Within DD-r2SCAN, interstitial Al (Alᵢ) in wurtzite AlN (net spin 0 μB at charge +3 and 1 μB at charge +2, in a metastable form at charge +2) (remark: one charge is never the lowest (negative U); from an extrapolated curve; such values missed their lab check) is found to have an energy released on relaxing charge state +2 from the equilibrium geometry of charge state +3 to its own of 1.66 eV.